Simulation summary

With r2SCAN shifted to the HSE06 gap, we obtain for MnCu3S4 [P-43m] a linear absorption coefficient (direct transitions, 589 nm) of 27 per μm and a theoretical maximum power conversion efficiency of a 0.5 μm thick solar cell from direct absorption of 22.4 %.
Calculations on NpBiRb2O6 [Fm-3m] with r2SCAN shifted to the HSE06 gap + SOC yield a linear absorption coefficient (direct transitions, 589 nm) of 0.00 per μm and a theoretical maximum power conversion efficiency of a 0.5 μm thick solar cell from direct absorption of 10.7 %.
With r2SCAN+U shifted to the HSE06 gap, we obtain for Pt2Fe2O7 [Fd-3m] a linear absorption coefficient (direct transitions, 589 nm) of 0.00 per μm and a theoretical maximum power conversion efficiency of a 0.5 μm thick solar cell from direct absorption of 2.9 %.
Calculations on luzonite-type Ga0.75Al0.25As with r2SCAN shifted to the HSE06 gap yield a linear absorption coefficient (direct transitions, 589 nm) of 3.5 per μm and a theoretical maximum power conversion efficiency of a 0.5 μm thick solar cell from direct absorption of 27.0 %.